First-principles data

PBEsol run on monoclinic InGaO3 (C2/m), (100) surface, 6.4 Å film finished: mean nearest-neighbor separation = 1.914 Å, separation of the film's two opposite outermost atomic planes = 4.289 Å, minimum interatomic distance = 1.850 Å
PBEsol run on GaAlNP (P3m1), (11-20) facet, t_film = 5.3 Å finished: mean nearest-neighbor separation = 1.974 Å, separation of the film's two opposite outermost atomic planes = 4.316 Å, minimum interatomic distance = 1.803 Å
PBE run on dimolybdenum nitride (P6_3/mmc), (10-10) facet, t_film = 7.5 Å finished: mean nearest-neighbor separation = 2.124 Å, separation of the film's two opposite outermost atomic planes = 5.491 Å, minimum interatomic distance = 2.083 Å
PBEsol run on aluminium nitride (F-43m), (110) facet, t_film = 9.3 Å finished: mean nearest-neighbor separation = 1.852 Å, separation of the film's two opposite outermost atomic planes = 7.749 Å, minimum interatomic distance = 1.793 Å
PBE run on C54 titanium digermanide, (001) facet, t_film = 6.6 Å finished: mean nearest-neighbor separation = 2.651 Å, separation of the film's two opposite outermost atomic planes = 4.593 Å, minimum interatomic distance = 2.581 Å
PBEsol run on LiTaO3 (Cmcm), (010) surface, 11.3 Å film finished: mean nearest-neighbor separation = 1.873 Å, separation of the film's two opposite outermost atomic planes = 9.757 Å, minimum interatomic distance = 1.784 Å
r2SCAN run on low quartz (silicon(IV) oxide), (0001) facet, t_film = 7.3 Å finished: mean nearest-neighbor separation = 1.577 Å, separation of the film's two opposite outermost atomic planes = 6.477 Å, minimum interatomic distance = 1.513 Å
PBEsol run on PbSn3O8 (Cmmm), (010) facet, t_film = 6.8 Å finished: mean nearest-neighbor separation = 2.033 Å, separation of the film's two opposite outermost atomic planes = 6.419 Å, minimum interatomic distance = 1.988 Å